Simulation summary

Calculations on In₅NP₂As₂ (space group R3m) with vdW-DF-C09 yield a calculated E_gap (HOMO-LUMO) of 0.000 eV.
With LDA, we obtain for substitutional In on the Sn site (next to 1 Ge and 3 Si) in ordered Si₀.₅Ge₀.₂₅Sn₀.₂₅ (space group Pm) (+1.5% in-plane biaxial strain, (010)-oriented (hexagonal parent {11-20}), doping level 1 in 8) a calculated E_gap (HOMO-LUMO) of 0.000 eV.
Calculations on substitutional I on the S site (site 1 of 3) in hafnium sulfide HfS₃ (space group P2₁/m) (biaxial ε∥ = +1.5% on (001), 16.7% I) with LDA yield a calculated E_gap (HOMO-LUMO) of 0.000 eV.
Calculations on a neutral B interstitial in B2NP (space group R3m) (28-atom cell) with PBE yield a calculated E_gap (HOMO-LUMO) of 0.000 eV.